Computed values

A Cu(Po)× center in Ba₂CuPoO₆ (space group Fm3̄m) (40-atom cell, from the pure elements) was studied in PET-MAD-S 1.6 (machine-learned potential), where its formation energy E_f equals 3.47 eV.
Within r2SCAN+D3(BJ), a sheet of Sc₄C₂F₃ (space group P3̄m1) (2 layers) is found to have a cleavage energy of 0.38 J/m².
Within HISS, the (112̄0) MnPbTeO₆ surface (space group P312) (5.1 Å film) (remark: not the ground state) is found to have a CBM depth below vacuum of 4.97 eV.
Within r2SCAN+rVV10, the (010) Cu₂HgIn₂S₅ surface (space group Cm) (3.9 Å film) is found to have a computed bandgap energy of 1.04 eV.
A Kᵢ× center in Rb₄KF₅ (space group Immm) (30-atom cell, from the pure elements) was studied in SevenNet-0 (machine-learned potential), where its formation energy E_f equals -0.39 eV.
Within HSE06, the (101̄0) Y₃RuAl₃Sn₂ surface (space group P6̄2m) (18.6 Å film) is found to have a workfunction of 3.29 eV.
Within HSE06, a Sb(Al) center in chalcopyrite CuAlS₂ (1 in 8) (remark: doubtful: it includes the strain energy of another functional's geometry) is found to have a substitutional energy of 4.07 eV.
Within HSE12s, the (0001) Ti₃W₄ surface (space group R3̄m) (6.3 Å film) is found to have a computed bandgap energy of 0.00 eV.
CaPdIn₅ (space group P4/mmm) was studied in r2SCAN+rVV10, where its density of states N(E) averaged over approximately EF ± 0.4 eV equals 0.320 states/eV per atom.
Within HSE06, Y₆NiBr₁₀ (space group P1̄) is found to have a lattice parameter a of 7.301 angstrom, a cell parameter along the b axis of 9.094 angstrom, a cell length c of 9.135 angstrom, a crystal density of 4.219 g/cm3, a mean nearest-neighbour distance of 2.781 angstrom and a shortest nearest-neighbor distance of 2.600 angstrom.
the (010) Ti₆RuCu₅ surface (space group Cmm2) (19.6 Å film) was studied in HISS (remark: doubtful: it includes the strain energy of another functional's geometry), where its E_surf equals 1.84 J/m².
In₂Al (space group Fddd) was studied in PET-MAD-S 1.6 (machine-learned potential), where its ΔEf equals 0.08 eV per atom.
Within r2SCAN+rVV10+SOC, an Al(Sn) center in Sn₂Ge₃Si₃ (space group Amm2) (1 in 8) is found to have a substitutional energy of 0.13 eV.
A Ta(Hf) center (site 2 of 4) in Hf₉TiIn₂ (space group P4/mmm) (1 in 18) was studied in MS-PBEl, where its substitutional energy equals 0.54 eV.
Co2Cu3NiAl6 (space group Pm) was studied in MACE-MPA-0 (machine-learned potential), where its bulk elastic modulus equals 155 GPa.
A V(Zn)× center (site 4 of 5) in Y₂NiZn₇ (space group P4̄m2) (30-atom cell, from the pure elements) was studied in r²SCAN, where its formation energy E_f equals 0.90 eV.
An Au(Zn) center in zinc-blende ZnS (space group F4̄3m) (6.25% Au) was studied in r²SCAN, where its lattice parameter a equals 5.403 angstrom, its average distance from the dopant site to its 4 nearest neighbors equals 2.455 angstrom and its ΔV_atom/V_atom equals 0.800 %.
An Agᵢ× center in Rb₂PdAgF₆ (space group I4/mmm) (30-atom cell, from the pure elements) was studied in LDA (remark: doubtful: it includes the strain energy of another functional's geometry), where its formation energy E_f equals 1.58 eV.
Within HSE06, the (110) Ba₂As surface (space group Fm3̄m) (8.2 Å film) is found to have a computed bandgap energy of 0.00 eV.
Within LDA, the (100) Sc₃InN₄ surface (space group Pmmn) (8.0 Å film) is found to have a workfunction of 3.67 eV.
Within r²SCAN, the (110) AuAgIn surface (space group I4mm) (6.7 Å film) (remark: doubtful: it includes the strain energy of another functional's geometry) is found to have an E_surf of 0.60 J/m².
A Xeᵢ× center in Sr₄AuZn₃ (space group Pmm2) (32-atom cell) was studied in r²SCAN, where its density of states N(E) averaged over approximately EF ± 0.4 eV equals 0.728 states/eV per atom.
An Ag(Ni) center in BaNi₂Al₉ (space group P6/mmm) (1 in 4) was studied in HSE06, where its density of states N(E) averaged over approximately EF ± 0.4 eV equals 0.313 states/eV per atom.
Ag₆GaAl (space group P4/mmm) was studied in PBEsol, where its density of states N(E) averaged over approximately EF ± 0.4 eV equals 0.289 states/eV per atom.